Calculated properties

r²SCAN gives GaAs (space group F-43m) (in biaxial tension in (111), equal strains in the plane, free along its normal) a biaxial modulus in the linear elastic regime of 170 GPa.
r²SCAN gives cubic carbon (space group Fd-3m) (under equibiaxial tensile strain in the (111) plane, relaxed along the normal) a biaxial modulus in the linear elastic regime of 1294 GPa.
r²SCAN gives hexagonal silicon carbide (space group P6_3mc) (4H phase, isotropic in-plane tensile strain in (10-10), relaxed along the plane normal) a biaxial modulus in the linear elastic regime of 579 GPa.